Computed values

r²SCAN predicts that a mercury dopant on a gallium site (Hg_Ga) in Sc-Ni-Ga-Al compound Sc3NiGa2Al3 in #157 (1 out of 6) has a density of states within about 0.4 eV of the Fermi level of 0.317 states/eV per atom.

MACE-MPA-0 (machine-learned potential) gives a neutral indium vacancy defect (Vac_In) (site 1 of 2) in Sc3In3Ga2N8 (scandium indium gallium nitride) in #12 (vs. pure elements, 48 atoms/cell) a formation energy of 0.76 eV.

r²SCANh predicts that a bromine dopant on a tellurium site (Br_Te) (6-fold site) in AgTeO3 in #11 (1 out of 8) has a theoretical widest gap near the Fermi level of 1.359 eV, a theoretical gap between filled and empty levels of 1.124 eV, a net spin moment of the cell of 1 μB and a largest spin moment on one atom of 0.413 μB.

HSE06+D3 gives a sheet of BiSbSe2Te in P21/m (1 layer) a mean distance to the nearest neighbour of 2.797 Å, a height between the outermost atoms of 7.265 Å, a lattice constant a of 4.136 Å and a lattice constant b of 7.216 Å.